Simulation summary

the Ni-Pd-Bi compound NiPd₂Bi₄ in C2/m was studied in r²SCAN, where its theoretical band gap with spin-orbit coupling equals 0.00 eV. Within r²SCAN, La2Au3Al5 in Ibam is found to have a theoretical band gap with spin-orbit coupling of 0.00 eV. the Cr-Pt-Zn compound CrPt₂Zn in I4/mmm was studied in r²SCAN, where its theoretical band gap with spin-orbit coupling equals 0.00 eV. Within r²SCAN, the Ba-Pt-Zn compound Ba₂Pt₃Zn in Pmm2 is found to have a theoretical band gap with spin-orbit coupling of 0.00 eV. the Ti-Ni-Sn compound Ti₂Ni₂Sn in P4/mbm was studied in r²SCAN, where its theoretical band gap with spin-orbit coupling equals 0.00 eV. Within r2SCAN+rVV10, Zn₂AuTe₃ (zinc gold telluride) in Cc is found to have a theoretical band gap with spin-orbit coupling of 0.00 eV. the W-Mo-Al compound WMo₁₄Al in P4/mmm was studied in r²SCAN, where its theoretical band gap with spin-orbit coupling equals 0.00 eV. the Ta-W-Al compound TaWAl₆ in P4/mmm was studied in r²SCAN, where its theoretical band gap with spin-orbit coupling equals 0.00 eV. the Ta-Nb compound TaNb₈ in I4/mmm was studied in r²SCAN, where its theoretical band gap with spin-orbit coupling equals 0.00 eV. Within r²SCAN, the Nb-Au-Zn compound NbAu₃Zn₂ in P4/mmm is found to have a theoretical band gap with spin-orbit coupling of 0.00 eV. Sr₂BiSnO₆ (strontium bismuth tin oxide) in P2₁/c was studied in HSE06, where its theoretical band gap with spin-orbit coupling equals 0.00 eV. Within r²SCAN, the Y-Mg-Pt compound YMg₄Pt₂ in P4₂/mnm is found to have a theoretical band gap with spin-orbit coupling of 0.00 eV. the Sc-Rh-Au compound Sc₆RhAu₅ in Cmmm was studied in r²SCAN, where its theoretical band gap with spin-orbit coupling equals 0.00 eV. the V-Ni-Pt compound V₂Ni₅Pt₂ in P1̄ was studied in r²SCAN, where its theoretical band gap with spin-orbit coupling equals 0.00 eV. Within r2SCAN+rVV10, KOs2O8 in P-1 is found to have a theoretical band gap with spin-orbit coupling of 0.00 eV. ordered NiPtGe₀.₅Si₀.₅ in P4mm was studied in r²SCAN, where its theoretical band gap with spin-orbit coupling equals 0.00 eV. HfPt2Au in P4/mmm was studied in r²SCAN, where its theoretical band gap with spin-orbit coupling equals 0.00 eV. Within r²SCAN, Sc3WRu4 in R-3m is found to have a theoretical band gap with spin-orbit coupling of 0.00 eV. Ni2ScSnO6 in R3 was studied in r2SCAN+U, where its theoretical band gap with spin-orbit coupling equals 0.00 eV. Within r²SCAN, the Au-Al-Sn compound Au₅AlSn in C2/c is found to have a theoretical band gap with spin-orbit coupling of 0.00 eV. AgBi₂TeS₃ in R3̄m was studied in HSE06, where its theoretical band gap with spin-orbit coupling equals 0.00 eV. Within r²SCAN, the Au-Zn-Ga compound Au₇Zn₂Ga₂ in Imm2 is found to have a theoretical band gap with spin-orbit coupling of 0.00 eV. HfCu2Zn in Fm-3m was studied in r²SCAN, where its theoretical band gap with spin-orbit coupling equals 0.00 eV. the Ti-Ni-Pt compound TiNi₄Pt in F4̄3m was studied in r²SCAN, where its theoretical band gap with spin-orbit coupling equals 0.00 eV.